Calculated properties

reaction Ir(EtCp)(cod)* → Ir(EtCp)* + cod* on Ir(111) precovered with 5.6 NH per nm², 1.61 nm² cell, cod: 1,5-cyclooctadiene
functional: harmonic transition-state theory on RPBE//rev-vdW-DF2
remark: the layer has a lower arrangement that the search missed; the search may have missed a lower arrangement of the layer; the path may rise further; only an estimate, as no saddle converged; may be too fast, as any rise to the separated fragments isn't counted; DFT didn't follow the whole path
log10 of the reaction probability per collision from the gas (300 °C, if the layer doesn't block it): -29.9

CH₃CH₂I* → CH₂CH₂I* + H* on Ru(0001) already carrying 2.0 × 10¹⁴ CH₂CHCHCH₂/cm², 1.02 nm² cell
functional: harmonic transition-state theory on r2SCAN+rVV10//rev-vdW-DF2
remark: the same calculation in rev-vdW-DF2 missed its lab check on clean surfaces' barriers; any barrier to entering the layer is left out; the saddle is mainly another motion than the bond's breaking; further bonds break past the saddle
log10 of the reaction probability per collision from the gas (300 °C, if the layer doesn't block it): 0.0

reaction Rh(C2H4)2(Cp)* → Rh(cyclo[CCHCHCHCH])(C2H4)2* + H* on Rh(111) precovered with 7.6 CO per nm², 1.57 nm² cell
functional: harmonic transition-state theory on r2SCAN+rVV10//rev-vdW-DF2
remark: the same calculation in rev-vdW-DF2 missed its lab check on clean surfaces' barriers; any barrier to entering the layer is left out; the slab's lower magnetic state isn't used; may be too fast, as any rise to the separated fragments isn't counted
log10 of the reaction probability per collision from the gas (300 °C, if the layer doesn't block it): 0.0

the reaction HCOOH* → CHOH* + O* on Mo(110) precovered with 2.3 acac per nm², 1.75 nm² cell, acac: acetylacetonate
functional: harmonic transition-state theory on rev-vdW-DF2
remark: this method missed its lab check on clean surfaces' barriers; the layer has a lower arrangement that the search missed; any barrier to entering the layer is left out
log10 of the reaction probability per collision from the gas (300 °C, if the layer doesn't block it): 0.0